According to TASK, a V_O–N complex near the o-HfO2(100)/a-SiO2 interface (0.3 Å beyond interface 1, inside orthorhombic HfO2) (remark: one site in one model; a metastable level in HSE06; includes a wider rearrangement of the stack; the same calculation in HSE06 missed its lab check) has a (+2/+1) charge transition level above the VBM of orthorhombic HfO2 of 1.63 eV and a (+1/0) charge transition level above the VBM of orthorhombic HfO2 of 0.78 eV.
At the HISS level, an O vacancy near the o-HfO2(100)/a-Al2O3 interface (mixed Al/Hf coordination (2 Al, 1 Hf), 1.0 Å inside a-Al2O3 from interface 2) (remark: one site in one model; the same calculation in HSE06 missed its lab check) shows a (+1/0) charge transition level above the VBM of orthorhombic HfO2 of 4.54 eV.